| Compound | Space group | System | Method | Remark | Result |
|---|---|---|---|---|---|
| β-Si3N4 | P63/m | Hf on Si's site next to Mg on Si's site, net spin 1 μB at charge -1 and 0 μB at charge -2 | DD-r²SCAN | such values missed their lab check | vertical transition energy for radiative electron capture, initial charge state -1 3.90 eV; vertical defect-to-conduction-band transition energy, initial charge -2 5.68 eV; vertical optical emission energy, defect to valence band, charge -2 before capture 1.27 eV; vertical excitation energy from the VBM to the defect level, initial charge state -1 3.05 eV |
| m-hafnium oxide | - | tungsten–hydrogen complex (W_Hf–H_i), net spin 0 μB at charge +3 and 1 μB at charge +2 | HISS | the pair isn't bound at some charges; such values missed their lab check | vertical transition energy for radiative electron capture, initial charge state +3 2.61 eV; vertical defect-to-conduction-band transition energy, initial charge +2 4.61 eV |
| ordered Hf0.5Zr0.5O2 | Pc | magnesium–vacancy complex (Mg_Hf–V_O), on the O site with 2 Hf + 1 Zr neighbours at a mean 2.11 Å, net spin 1 μB at charge -1 and 0 μB at charge -2, in a metastable form at charge -2 | r2SCAN meta-GGA | the host also self-traps holes; such energies were too low in their lab check | vertical optical emission energy, defect to valence band, charge -2 before capture 3.16 eV |
| monoclinic gallium oxide | - | nitrogen–vacancy complex (N_O–V_Ga), on the Ga site with 4 O neighbours at a mean 1.84 Å and the O site with 3 Ga neighbours at a mean 1.87 Å, net spin 0 μB at charge -2 and 1 μB at charge -3 | HSE06 hybrid DFT | one charge is never the lowest (negative U); a lower electronic state was found; the pair isn't bound at some charges; the host also self-traps holes; such energies were too low in their lab check | vertical optical emission energy, defect to valence band, charge -3 before capture 0.79 eV |
| cubic yttrium oxide | Ia-3 | cobalt at the yttrium position (Co_Y), on the Y site with 6 O neighbours at a mean 2.28 Å, net spin 3 μB at charge +1 and 4 μB at charge 0, in a metastable form at charge +1 | DD-r²SCAN | the same atoms are lower as another defect; such values missed their lab check | vertical transition energy for radiative electron capture, initial charge state +1 4.66 eV; vertical defect-to-conduction-band transition energy, initial charge 0 6.66 eV |
| zinc-blende gallium arsenide | - | sulfur–hydrogen complex (S_As–H_i), net spin 0 μB at charge +2 and 1 μB at charge +1, in a metastable form at charge +2 | DD-r²SCAN | one charge is never the lowest (negative U); the pair isn't bound at some charges; such values missed their lab check | vertical transition energy for radiative electron capture, initial charge state +2 0.28 eV; vertical excitation energy from the VBM to the defect level, initial charge state +2 1.07 eV |
| alpha-quartz silica | - | aluminum–germanium complex (Al_Si–Ge_Si), net spin 1 μB at charge 0 and 0 μB at charge -1 | r2SCAN meta-GGA | such energies were too low in their lab check | vertical transition energy for radiative electron capture, initial charge state 0 5.12 eV; vertical excitation energy from the VBM to the defect level, initial charge state 0 1.49 eV |
| 4H-silicon carbide | P63mc | sulfur–carbon complex (S_C–C_i), on the quasi-cubic site of C, net spin 1 μB at charge +3 and 0 μB at charge +2, in a metastable form at charge +2 | HSE06 hybrid DFT | the pair isn't bound at some charges; such energies were too low in their lab check | vertical transition energy for radiative electron capture, initial charge state +3 1.82 eV; vertical excitation energy from the VBM to the defect level, initial charge state +3 1.32 eV |
| monoclinic zirconia | - | technetium at the zirconium position (Tc_Zr), net spin 2 μB at charge -1 and 1 μB at charge -2 | DD-r²SCAN | the spin is unsure; the host also self-traps holes; such values missed their lab check | vertical optical emission energy, defect to valence band, charge -2 before capture 4.33 eV; vertical excitation energy from the VBM to the defect level, initial charge state -1 5.99 eV |
| alpha-Al2O3 | R-3c | Au on Al's site, net spin 0 μB at charge +2 and 1 μB at charge +1 | HISS | such values missed their lab check | vertical transition energy for radiative electron capture, initial charge state +2 5.55 eV; vertical defect-to-conduction-band transition energy, initial charge +1 8.61 eV; vertical optical emission energy, defect to valence band, charge +1 before capture 0.84 eV; vertical excitation energy from the VBM to the defect level, initial charge state +2 3.89 eV |
| wurtzite gallium nitride | P63mc | magnesium–zinc complex (Mg_Ga–Zn_Ga), net spin 1 μB at charge -1 and 0 μB at charge -2 | DD-r²SCAN | the pair isn't bound at some charges; such values missed their lab check | vertical transition energy for radiative electron capture, initial charge state -1 1.81 eV; vertical defect-to-conduction-band transition energy, initial charge -2 2.85 eV; vertical optical emission energy, defect to valence band, charge -2 before capture 0.84 eV; vertical excitation energy from the VBM to the defect level, initial charge state -1 1.88 eV |
| bixbyite In2O3 | Ia-3 | Re on In's site, on the In site with 6 O neighbours at a mean 2.19 Å, net spin 1 μB at charge +3 and 2 μB at charge +2 | HISS | such values missed their lab check | vertical transition energy for radiative electron capture, initial charge state +3 0.52 eV; vertical defect-to-conduction-band transition energy, initial charge +2 2.80 eV |
| c-silicon | - | gold–boron complex (Au_Si–B_Si), net spin 2 μB at charge 0 and 3 μB at charge -1 | r2SCAN meta-GGA | the spin is unsure; the pair isn't bound at some charges; such energies were too low in their lab check | vertical transition energy for radiative electron capture, initial charge state 0 0.29 eV; vertical defect-to-conduction-band transition energy, initial charge -1 0.40 eV; vertical optical emission energy, defect to valence band, charge -1 before capture 0.37 eV; vertical excitation energy from the VBM to the defect level, initial charge state 0 0.48 eV |
| wurtzite AlN | P63mc | Na on Al's site, net spin 2 μB at charge +2 and 3 μB at charge +1 | DD-r²SCAN | the spin is unsure; may be a broken-symmetry spin state; such values missed their lab check | vertical transition energy for radiative electron capture, initial charge state +2 5.45 eV; vertical excitation energy from the VBM to the defect level, initial charge state +2 1.20 eV |
| wurtzite ZnO | P63mc | Cu on Zn's site, net spin 2 μB at charge +1 and 1 μB at charge 0 | HSE06 hybrid DFT | such energies were too low in their lab check | vertical transition energy for radiative electron capture, initial charge state +1 1.64 eV; vertical excitation energy from the VBM to the defect level, initial charge state +1 0.91 eV |
| monoclinic IGZO | P2/m | zinc–vacancy complex (Zn_Ga–V_Ga), with its cations ordered, net spin 4 μB at charge +2 and 3 μB at charge +1 | HSE06 hybrid DFT | the same atoms are lower as another defect; such energies were too low in their lab check | vertical transition energy for radiative electron capture, initial charge state +2 2.00 eV; vertical excitation energy from the VBM to the defect level, initial charge state +2 1.02 eV |
| anatase (titanium dioxide) | - | cobalt at the titanium position (Co_Ti), net spin 3 μB at charge +2 and 2 μB at charge +1, in a metastable form at charge +1 | DD-r²SCAN | the same atoms are lower as another defect; the spin is unsure; the host also self-traps holes; such values missed their lab check | vertical optical emission energy, defect to valence band, charge +1 before capture 0.35 eV; vertical excitation energy from the VBM to the defect level, initial charge state +2 1.87 eV |
| C | Fd-3m | Ir on C's site, net spin 1 μB at charge 0 and 0 μB at charge -1 | r2SCAN meta-GGA | such energies were too low in their lab check | vertical transition energy for radiative electron capture, initial charge state 0 0.27 eV; vertical defect-to-conduction-band transition energy, initial charge -1 0.72 eV; vertical optical emission energy, defect to valence band, charge -1 before capture 3.64 eV; vertical excitation energy from the VBM to the defect level, initial charge state 0 4.09 eV |